Compound	Symmetry	Case	Functional	Remark	Result
zinc-blende InAs	F-43m	interstitial H, charge +1, no free-carrier scattering, 1e20 defects/cm³	r2SCAN + T-matrix and Boltzmann transport	this method missed its lab check on dopants that give free carriers; the defect's scattering is probably a little low; the host's gap nearly or wholly closes in this functional; rough, as an atom is too loosely held to be harmonic	drop in κ$_{lat}$ at T = 300 K 49 %; increase in inverse thermal conductivity at 300 K 40 m K/kW
amorphous oxide with a metal composition of In:Ga:Zn = 1:3:2	-	O atom (bonded to 2 Ga and 1 Zn; 2.89 Å from the defect) at an O vacancy holding one H (charge -1; as H on metal; the missing O was bonded to 3 Ga; nearest metals Ga at 1.4 Å, In at 2.1 Å, Zn at 2.4 Å, Ga at 3.3 Å and Ga at 3.4 Å)	LAK on r2SCAN geometries	such values missed their lab check; a learned potential made the glass; metals trap two of the electrons, and in HSE06 such forms are almost never as stable as charge +1	¹⁷O quadrupolar coupling constant C_Q 4.71 MHz